Calculated properties

| Formula | Space group | System | Method | Remark | Result | observed |
|---|---|---|---|---|---|---|
| NaGaGe | P4/nmm | - | r2SCAN+rVV10 | - | shear modulus G 17 GPa; modulus of elasticity in tension 44 GPa | - |
| rhombohedral Ca4CdS5 | R-3m | - | r2SCAN | - | average volume per atom 22.5 Å3/atom | - |
| Be4Sb2Te3 | P-4m2 | - | r2SCAN | - | shear modulus G 35 GPa; modulus of elasticity in tension 86 GPa | - |
| monoclinic Sr4GeSi3O8(OH)8 | C2 | - | HSE06 with spin-orbit coupling where it matters, over all directions | - | electron effective mass m* 0.49 m_0 | - |
| triclinic Cs3Y15Sn4Se14 | P-1 | - | r2SCAN | - | density ρ 5.40 g cm⁻³; decomposition energy ΔE_d (compound minus competing phases) 6 meV atom⁻¹; atomisation energy per atom 4.91 eV per atom; electronic DOS g(E_F) 0.22 per eV per atom | - |
| tetragonal SiP | P4/m | - | r2SCAN | - | formation energy -0.16 eV per atom | SiP (Cmc21): formation enthalpy = -62 kJ/mol (298 K, relative to white phosphorus) |
| tetragonal Ba4CaGa2Sb | I4/mcm | neutral Ca vacancy, at the Ca-rich extreme | r2SCAN | - | ΔE_f 0.49 eV | - |
| hexagonal Cu3As | P63/mmc | - | r2SCAN | - | shear modulus G 29 GPa; modulus of elasticity in tension 81 GPa | - |
| CrTiN2 | R-3m | interstitial H | r2SCAN | - | H–host binding energy for a single guest atom -2.39 eV; effective volume of one added hydrogen atom 4.0 Å^3; change in total magnetic moment of the cell on adding one H atom -0.90 Bohr magnetons | - |
| (110) triclinic MgHf15C8N8 surface | P1 | - | LDA | - | surface energy per unit area 1.91 J m-2 | - |
| (130) orthorhombic In2SiSe4 surface | I222 | - | r2SCAN+rVV10 | - | surface energy per unit area 0.25 J m-2 | - |
| monoclinic SiO2 | C2/m | treated as non-magnetic | r2SCAN+rVV10 | - | formation energy -3.02 eV per atom | SiO2 (crII): formation enthalpy = -910.7 kJ/mol, or -3.1463 eV/atom (298.15 K, crystalline, low-temperature phase) |
| (201) orthorhombic YbNiSn surface | Pnma | treated as non-magnetic | r2SCAN | - | surface energy per unit area 1.18 J m-2 | - |
| tetragonal CsFeGe2O6 | I41/a | - | r2SCAN+U | - | bulk modulus K 36 GPa | - |
| (109) tetragonal Rh4PdCu4Zn7Ge2 surface | P4/mmm | - | r2SCAN | on (109), nearest to Rh | r2SCAN H2(g) dissociative chemisorption barrier 0.08 eV | - |
| Cu2IBr | I-42d | - | r2SCAN+rVV10 | - | average volume per atom 24.4 Å3/atom | - |